HSE06 hybrid DFT gives a vacancy of Y in cubic Y2O3 (Ia-3) (charge -2, spin 1/2, on the Y site with 6 O at a mean 2.28 Å, about C1 symmetry, nucleus: Y with 6 O at 2.20 to 2.37 Å, 2.29 Å from the atom with the most spin) (remark: this charge is never the stable one; the isotropic part lacks core polarization) a ⁸⁹Y isotropic hyperfine coupling constant of 7.58 MHz and a ⁸⁹Y dipolar hyperfine coupling constant T (A∥ = A_iso + 2T) of -0.16 MHz.

HSE06 hybrid DFT predicts that P on Si's site next to interstitial H in Si2N2O (Cmc21) (charge +1, spin 1/2, about C1 symmetry, nucleus: O with 1 P at 1.55 Å and 1 Si at 1.68 Å, 2.4 Å from the atom with the most spin) (remark: this charge is never the stable one) has a smallest-magnitude principal value of the ¹⁷O hyperfine tensor of -11.8 MHz, an oxygen-17 hyperfine interaction tensor eigenvalue with the middle absolute value of -11.8 MHz, an oxygen-17 hyperfine interaction tensor eigenvalue farthest from zero of -23.7 MHz and a core correction A_1c to the ¹⁷O Fermi-contact hyperfine coupling of 2.69 MHz.

PBE0-D3(BJ)//ωB97X-D3(BJ) gives the gas-phase dissociative ionization e⁻ + CF3CH2 → CF3 + CH2⁺ + 2 e⁻ (parent molecule: 2,2,2-trifluoroethyl radical) (remark: not checked against measurements) a thermochemical threshold at 0 K of 14.97 eV.

PBE0-D3(BJ)//ωB97X-D3(BJ) gives gas-phase dissociative attachment (e + Rh(NH2)2 → NH2⁻ + Rh(NH2)) (remark: not checked against measurements) a thermochemical threshold at 0 K of 2.29 eV.

PBEsol + Boltzmann transport with a constant mean free path gives HfRuSi (No. 189) (relaxed using the r2SCAN functional) (remark: not checked against measurements) a transverse orbital magnetoresistance Δρ/ρ at Bλ = 100 T nm (averaged over three axes) of 1.8 %, a transverse orbital magnetoresistance Δρ/ρ at Bλ = 1000 T nm (averaged over three axes) of 57 %, a three-axis-averaged longitudinal orbital magnetoresistance at Bλ = 100 T·nm of 0.69 % and a three-axis-averaged longitudinal orbital magnetoresistance at Bλ = 1000 T·nm of 13 %.

rev-vdW-DF2 gives an Ni(110) substrate with a pseudomorphic Cu coating (remark: the same calculation in r2SCAN+rVV10 missed its lab check on wetting; the program warned about an electronic state) an overlayer-to-subsurface energy difference per atom, E_sub − E_surf, for the first ML capped by one substrate layer of 0.42 eV.

r²SCAN on r²SCAN+rVV10 geometries gives reacted ClF (split into F (on Cu) and Cl (on Cu)) on Cu(111) (clean surface) (1.14 nm⁻² coverage) (remark: other products may be lower) a work function after adsorption of 5.13 eV.

rev-vdW-DF2//r²SCAN+rVV10 gives the reaction [C6H6N]* + Ru(tmm)(CO)3 → [C6H6N]Ru(tmm)(CO)2* + CO (Ru(tmm)(CO)3 = tricarbonyl(trimethylenemethane)ruthenium) at a full inhibitor layer of aniline (bound by aniline → C6H6N* + ½ H2; 4.5 per nm²), less one molecule per cell, on clean (100) surface of TiN (in-plane cell area 1.78 nm²) (remark: not checked against measurements) a ΔE_rxn (separated reactants → adsorbed products) of 1.14 eV and a reaction energy from the separated reactants to the separated products of 1.22 eV.

r2SCAN meta-GGA predicts that a Zn atom (bonded to 4 O; 3.67 Å from the defect) at interstitial H (charge +1; as a hydroxyl; nearest metals Zn at 2.2 Å, Ga at 2.5 Å, Ga at 2.8 Å, Zn at 2.8 Å and In at 3.0 Å) in amorphous phase of In-Ga-Zn-O with 3:1:2 cation stoichiometry (remark: not checked against measurements; a learned potential made the glass; without the cell's charged background, about 0.2 eV higher per unit of positive charge; with the core hole its sign may differ) has a ΔE_B(Zn 1s, initial state) with respect to the pristine-film Zn average of -0.14 eV and a change in the atom's initial-state Zn 1s binding energy on introducing the defect of -0.16 eV.

RPBE-D3//r²SCAN+rVV10 predicts that atomic H adsorbed on Ge(111), with one Cl on each top Ge atom (coverage 0.80 per nm²) (remark: not checked against measurements; distant slab atoms move, so it may depend on the cell's size; at best metastable, as a reacted form is lower in r2SCAN+rVV10) has an adsorption energy (negative if bound) of -0.58 eV and an adsorption energy referenced to half a gas-phase H2 molecule of 1.71 eV.

ωB97X-D3(BJ) gives gaseous HfCpCl2F an electric dipole moment of 4.11 D.

r²SCAN+rVV10//rev-vdW-DF2 gives the reaction H2* + F* → HF* + H* on Ru(0001) precovered with 5.9 I per nm² (slab cell with a surface area of 1.02 nm²) (remark: the same calculation in rev-vdW-DF2 missed its lab check on clean surfaces' barriers; the barrier may be too high, as the path starts above the reactants' lowest state) an activation energy E_a (reference: reactants adsorbed separately) of 1.03 eV, an E_a of the reverse step, with the products adsorbed apart as the reference of 0.76 eV and a transition-state energy relative to that on the clean surface, both referenced to the gas phase of 0.54 eV.